Computed values

Au_Mo in a-Mo2C, average over sites | RPBE on r2SCAN geometries (remark: not checked against measurements; a learned potential made the glass; some hops end in hardly any well; sites were chosen for an easy hop of the host's atom) | energy barrier for hopping into an adjacent Mo vacancy 0.22 eV